DFT results

Formula, System, Functional, Remark, log10(uptake rate on bare Si / uptake rate on SiO2) at 600 °C (lower bound), High end of the range of log10(rate of uptake on adsorbate-free Si / rate on SiO2) at 600 °C
adsorbate-free Si(100) with dimers buckled in a p(2×2) pattern relative to a-SiO2 (OH coverage 4.1 nm⁻²), "initial uptake of SiH3Cl with no inhibitor, precursor pressure of 10 Pa", transition-state theory on rev-vdW-DF2//r2SCAN+rVV10 (no better than guessing on published processes), "this method missed its lab check on sticking probabilities; first steps on ideal surfaces, not a film's selectivity; one patch of a glass that a learned potential made; the limits are for a further step that takes 1 s or no time; the slab has a lower form; this approach missed its lab check on selectivity", 3.7, 4.8